Within r²SCAN, carbon (C) in Fd-3m (remark: on a k-mesh that may miss the band edges) is found to have a calculated band gap of 4.36 eV. As measured, it has a band gap of 5.3 eV (diamond, 0 K).
Within DD-r²SCAN, interstitial N in beta-Si3N4 in P63/m (net spin 0 μB at charge +1 and 1 μB at charge 0) (remark: such values missed their lab check) is found to have an emission width at 0 K (electron capture at charge +1) of 0.77 eV.